Q: What does DFT (r2SCAN) give for Ta on Al's site in Ti2AlN in P63/mmc?
A: The Bader charge on Ta is -1.22 e, the Ta site moment, m(Ta) is 0 Bohr magnetons, the trace of the relaxation volume tensor is 2.4 Å³, the minimum Ta-Ti distance is 2.83 Å and the minimum Ta-Al distance is 2.95 Å.

Q: What does r²SCAN on r²SCAN+rVV10 geometries give for a surface Ta atom (bonded to 5 N, and to O of the adsorbate; 0.5 Å below the adsorbate-free surface's top heavy atom; one of 2 alike) beside the adsorbed product of the step MoO2Cl2 → MoO2Cl* + Cl* on bare cubic TaN(100), distorted (coverage 0.65 per nm²) (remark: the thin slab distorts; the surface is metastable, as it has a lower form; the program warned about the relaxation's electronic state; the product may have lower forms)?
A: The ground-state q$_{Bader}$(Ta) is 2.18 e, the Bader charge on Ta in the core-hole state, including the charge of the hole is 1.70 e and the initial-state ΔBE(Ta 4f7/2) range across like atoms (max − min) is 0.14 eV.